Simulation summary

When Hf3Te (Pm-3n) is calculated with r2SCAN meta-GGA, the shear modulus μ is 18 GPa and the Young's modulus of elasticity is 50 GPa.
We ran r²SCAN+rVV10 on O4SbTa (Pna2_1) and found that its shear modulus μ is 61 GPa and its Young's modulus of elasticity is 150 GPa.
We ran r2SCAN meta-GGA on IrB (F-43m) and found that its shear modulus μ is 43 GPa and its Young's modulus of elasticity is 122 GPa.
When Al2Ru (I4/mmm) is calculated with r2SCAN meta-GGA, the shear modulus μ is 139 GPa and the Young's modulus of elasticity is 333 GPa.
When Bi3Rb2Tl (P-3m1) is calculated with r²SCAN+rVV10, the shear modulus μ is 9 GPa and the Young's modulus of elasticity is 22 GPa.
We ran r²SCAN+rVV10 on Sr3ON4 (I4/mmm) and found that its shear modulus μ is 37 GPa and its Young's modulus of elasticity is 96 GPa.
When MgO3Pt (C2/m) is calculated with r2SCAN meta-GGA, the shear modulus μ is 60 GPa and the Young's modulus of elasticity is 152 GPa.
We ran r2SCAN meta-GGA on FeNi5 (Cmmm) and found that its shear modulus μ is 105 GPa and its Young's modulus of elasticity is 271 GPa.